DFT results

| compound | symmetry | theory | remark | top optical phonon [cm⁻¹] |
|---|---|---|---|---|
| Ga₅InP₄As₂ | P3m1, #156 | r2SCAN | without LO-TO splitting | 380 |
| intermetallic BaMgAg | I4/mmm, #139 | PET-MAD-S 1.6 (machine-learned potential) | without LO-TO splitting | 210 |